Calculated properties

## Cu₂S₃SiTeZn (Cm), (110) face
r2SCAN+rVV10 results
remark: from the mean of two faces 1.0 eV apart
semilocal electron affinity: 3.61 eV
semilocal ionisation energy: 4.91 eV

## rutile tin dioxide (P4₂/mnm), (110) face
r2SCAN+rVV10 results
semilocal electron affinity: 6.50 eV
semilocal ionisation energy: 8.29 eV
experiment: SnO2 (P42/mnm): electron affinity 4.9 eV, ionisation energy 7.9 eV